Simulation summary

ScRuSbO₆ (space group P4₂nm) by r2SCAN and HSE06 -> largest shear thickness coupling k2 0.7 %, largest clamped film e31f 0.51 C/m², largest harvesting figure 1.9 GPa
MnInGaF6 (space group P312) by r2SCAN+U and HSE06 -> largest shear thickness coupling k2 9.0 %, largest clamped film e31f 0.54 C/m², largest harvesting figure 3.3 GPa
half-Heusler GdPtSb by r2SCAN and HSE06 -> largest shear thickness coupling k2 1.3 %, largest clamped film e31f 0.37 C/m², largest harvesting figure 0.87 GPa
La₂ZnTi₂O₈ (space group P-4m2) by r2SCAN -> largest shear thickness coupling k2 0.3 %, largest clamped film e31f 0.23 C/m², largest harvesting figure 0.24 GPa
KYP₄O₁₂ (space group P2₁) by r2SCAN -> largest shear thickness coupling k2 2.4 %, largest clamped film e31f 0.40 C/m², largest harvesting figure 2.4 GPa
Eu2MnSi2O7 (space group P-421m) by PBEsol+U -> largest shear thickness coupling k2 0.2 %, largest clamped film e31f 0.14 C/m², largest harvesting figure 0.26 GPa
MnGaAlSe₄ (space group I-4) by r2SCAN+rVV10 and HSE06 -> largest shear thickness coupling k2 0.6 %, largest clamped film e31f 0.15 C/m², largest harvesting figure 0.29 GPa
CaYAlO₄ (space group I4mm) by r2SCAN -> largest shear thickness coupling k2 1.9 %, largest clamped film e31f 0.67 C/m², largest harvesting figure 3.1 GPa
MgTi₂O₅ (space group P2₁) by r2SCAN -> largest shear thickness coupling k2 0.4 %, largest clamped film e31f 0.21 C/m², largest harvesting figure 0.2 GPa
ordered Ba₀.₅Sr₁.₅Si (space group Pmc2₁) by r2SCAN -> largest shear thickness coupling k2 1.0 %, largest clamped film e31f 0.30 C/m², largest harvesting figure 0.34 GPa
Zn₃In₂Te₆ (space group R3) by r2SCAN+rVV10 and r2SCAN -> largest shear thickness coupling k2 0.9 %, largest clamped film e31f 0.16 C/m², largest harvesting figure 0.26 GPa
hexagonal LiZnSb by r2SCAN -> largest shear thickness coupling k2 0.9 %, largest clamped film e31f 0.44 C/m², largest harvesting figure 0.71 GPa